DFT results

With PBE+U, we obtain for NiMgB3O7 in Cmme, orthorhombic a V/N of 8.5 Å3/atom.